DFT results

Q: What does r2SCAN+rVV10 with HSE06 band edges give for Pr_Ca in monoclinic AsBi2Ca6P in #14 (4e site (0.25, 0.69, 0.05)) (remark: further charges may be stable)?
A: The unpaired electrons outside 4f shells (charge +1) is 0.00 and the unpaired electrons outside 4f shells (charge 0) is 1.

Task: estimate the r2SCAN with HSE06 band edges result for a Sm-on-Cu substitution in ZrCuKSe$_3$ in No. 63 (remark: further charges may be stable).
Answer: unpaired electrons outside 4f shells (charge +2) 0.00 and unpaired electrons outside 4f shells (charge +1) 1

Q: What does r2SCAN+rVV10 with HSE06 band edges give for dysprosium substituting for copper in sulvanite-type Cu3TaTe4?
A: The unpaired electrons outside 4f shells (charge +2) is 0.00, the unpaired electrons outside 4f shells (charge +1) is 1 and the unpaired electrons outside 4f shells (charge -1) is 1.

Q: What does r2SCAN+rVV10 with HSE06 band edges give for Zr_Er in spinel Er2MgSe4 (remark: further charges may be stable)?
A: The unpaired electrons outside 4f shells (charge +1) is 0.00 and the unpaired electrons outside 4f shells (charge 0) is 1.

Q: What does r2SCAN with HSE06 band edges give for Va_Sm in rhombohedral FOSm?
A: The unpaired electrons outside 4f shells (charge +2) is 1, the unpaired electrons outside 4f shells (charge +1) is 0.00, the unpaired electrons outside 4f shells (charge 0) is 1, the unpaired electrons outside 4f shells (charge -1) is 0.00, the unpaired electrons outside 4f shells (charge -2) is 1 and the unpaired electrons outside 4f shells (charge -3) is 0.00.

Task: estimate the r2SCAN with HSE06 band edges result for Va_Nd in triclinic BrMoNdO4 in #2 (crystallographic site 2i, (x, y, z) = (0.14, 0.13, 0.73)).
Answer: unpaired electrons outside 4f shells (charge +1) 0.00, unpaired electrons outside 4f shells (charge -1) 0.00, unpaired electrons outside 4f shells (charge -2) 1 and unpaired electrons outside 4f shells (charge -3) 0.00

Q: What does r2SCAN with HSE06 band edges give for Va_Nd in tetragonal Bi2INdO4 in #123?
A: The unpaired electrons outside 4f shells (charge -2) is 1 and the unpaired electrons outside 4f shells (charge -3) is 0.00.

Q: What does r2SCAN+rVV10 with HSE06 band edges give for Pm on In's site in InAl4Sb5 in Imm2?
A: The unpaired electrons outside 4f shells (charge 0) is 0.00 and the unpaired electrons outside 4f shells (charge -1) is 1.

Q: What does r2SCAN with HSE06 band edges give for substitutional Dy on the Ag site in Ag$_2$GaAlO$_4$ in P-3m1 (remark: further charges may be stable)?
A: The unpaired electrons outside 4f shells (charge +2) is 0.00, the unpaired electrons outside 4f shells (charge +1) is 1 and the unpaired electrons outside 4f shells (charge 0) is 0.00.

Q: What does r2SCAN+rVV10 with HSE06 band edges give for Sm on Mg's site in Mg3TeSe2 in Cc (site 4a at 0.03 0.24 0.5) (remark: further charges may be stable)?
A: The unpaired electrons outside 4f shells (charge +1) is 0.00 and the unpaired electrons outside 4f shells (charge 0) is 1.

Q: What does r2SCAN with HSE06 band edges give for Er_Ba in orthorhombic BaF6Zr in #67 (remark: further charges may be stable)?
A: The unpaired electrons outside 4f shells (charge +1) is 0.00 and the unpaired electrons outside 4f shells (charge 0) is 1.

Task: estimate the r2SCAN with HSE06 band edges result for Nd on Ag's site in alpha-MgAgSb (site 4a at 0 0 0.25) (remark: further charges may be stable).
Answer: unpaired electrons outside 4f shells (charge +2) 0.00 and unpaired electrons outside 4f shells (charge +1) 1